According to HSE06 hybrid DFT, monoclinic Sc2Nb2Fe2Si3Ge (space group Cm) (remark: doubtful: it includes the strain energy of another functional's geometry) has an energy of mixing from ScNbFeSi2 and ScNbFeGe2 in the C2/m structure of 33.26 meV/atom.